First-principles data

* SrCo2As2 in I4/mmm: GGA-PBE energy of formation -0.61 eV per atom